(101)-oriented Au1 Pd1 Pt4 surface (P4/mmm, No. 123), thickness t = 10.8 Å
functional: vdW-DF2
density of states within about 0.2 eV of the Fermi level: 1.452 states/eV per atom

(10-11)-oriented Ir2 Pt1 Sc4 surface (R-3m, No. 166), thickness t = 11.5 Å
functional: DFT-r2SCAN
density of states within about 0.2 eV of the Fermi level: 0.698 states/eV per atom

(110)-oriented As1 N2 S2 Y6 surface (C2/m, No. 12), thickness t = 10.6 Å
functional: DFT-PBEsol
density of states within about 0.2 eV of the Fermi level: 0.521 states/eV per atom

Sc2Mn2Ga2C (C2/m), (100) surface, 4.3 Å film
functional: DFT-PBEsol
density of states within about 0.2 eV of the Fermi level: 0.755 states/eV per atom
spin polarisation near the Fermi level: 30.89 %
largest spin moment on one atom: 3.011 μB

(100)-oriented Ga1 Ir1 Zr4 surface (I422, No. 97), thickness t = 13.2 Å
functional: r²SCAN+SOC
density of states within about 0.2 eV of the Fermi level: 0.990 states/eV per atom

(110)-oriented Co1 Ru1 Sc2 surface (P4/mmm, No. 123), thickness t = 6.6 Å
functional: DFT-r2SCAN
density of states within about 0.2 eV of the Fermi level: 1.033 states/eV per atom

Hf3PtCu2Zn3 (P-62m), (10-10) surface, 5.9 Å film
functional: DFT-PBEsol
density of states within about 0.2 eV of the Fermi level: 1.242 states/eV per atom

Hf2 Mn1 Rh1, (110)-oriented film, ca. 9 Å thick, outermost manganese exchanged for iridium
functional: DFT-PBEsol
density of states within about 0.2 eV of the Fermi level: 0.530 states/eV per atom

Zr2ZnSi (Amm2), (010) surface, 3.8 Å film
functional: DFT (LDA)
density of states within about 0.2 eV of the Fermi level: 1.034 states/eV per atom

As1 Sc1 Te1 (P4/nmm, No. 129)
functional: DFT-r2SCAN
density of states within about 0.2 eV of the Fermi level: 0.329 states/eV per atom

(100)-oriented La3 Ni1 Pt3 surface (Imm2, No. 44), thickness t = 8.1 Å
functional: DFT-PBEsol
density of states within about 0.2 eV of the Fermi level: 0.674 states/eV per atom

(010)-oriented N3 Sc1 Ti2 surface (Immm, No. 71), thickness t = 4.3 Å
functional: DFT (LDA)
density of states within about 0.2 eV of the Fermi level: 0.483 states/eV per atom

SrCa3Cu4 (P3m1)
functional: DFT-PBEsol
density of states within about 0.2 eV of the Fermi level: 0.543 states/eV per atom

S4 Sn1 W1 (Cm, No. 8), 2D sheet, number of layers: 4
functional: DFT-r2SCAN
density of states within about 0.2 eV of the Fermi level: 0.254 states/eV per atom

(100)-oriented La2 Mn2 O3 Se2 surface (I4/mmm, No. 139), thickness t = 8.1 Å
functional: WC
remark: not the ground state
density of states within about 0.2 eV of the Fermi level: 0.284 states/eV per atom
spin polarisation near the Fermi level: -45.21 %
largest spin moment on one atom: 4.258 μB

Nb1 S4 W1 (Cm, No. 8), 2D sheet, number of layers: 1
functional: DFT (LDA)
density of states within about 0.2 eV of the Fermi level: 0.456 states/eV per atom

(111)-oriented Fe3 Ge1 surface (Pm-3m, No. 221), thickness t = 8.3 Å
functional: WC
density of states within about 0.2 eV of the Fermi level: 0.698 states/eV per atom
spin polarisation near the Fermi level: -46.08 %
largest spin moment on one atom: 2.290 μB

(010)-oriented N5 Ti1 V1 Zr3 surface (Imm2, No. 44), thickness t = 6.7 Å
functional: DFT-HSE06
remark: not the ground state
density of states within about 0.2 eV of the Fermi level: 0.164 states/eV per atom
spin polarisation near the Fermi level: -6.67 %
largest spin moment on one atom: 2.179 μB

Ni2Sn (P63/mmc), (10-10) surface, 11.0 Å film
functional: DFT-HSE06
density of states within about 0.2 eV of the Fermi level: 0.482 states/eV per atom

Ag1 Bi1 Ni3 Sn2 (Cm, No. 8)
functional: DFT-HSE06
density of states within about 0.2 eV of the Fermi level: 0.359 states/eV per atom

CaGa2Sn (Pnma), (100) surface, 10.7 Å film
functional: HISS
remark: doubtful
density of states within about 0.2 eV of the Fermi level: 0.265 states/eV per atom

Au6 Ni1 Pd1 (I4/mmm, No. 139)
functional: DFT-PBEsol
density of states within about 0.2 eV of the Fermi level: 0.510 states/eV per atom
shear modulus (Hill average): 29.07 GPa
Young's modulus (Hill average): 82.81 GPa
elastic constant C11: 213.0 GPa
elastic constant C12: 157.6 GPa
elastic constant C13: 176.3 GPa

YPd5Al2 (I4/mmm), (100) surface, 6.1 Å film
functional: BEEF-vdW
remark: doubtful
density of states within about 0.2 eV of the Fermi level: 0.325 states/eV per atom

B1 Ru1 (Immm, No. 71)
functional: r²SCAN+SOC
density of states within about 0.2 eV of the Fermi level: 0.295 states/eV per atom
mean Fermi velocity: 6.455 10⁵ m/s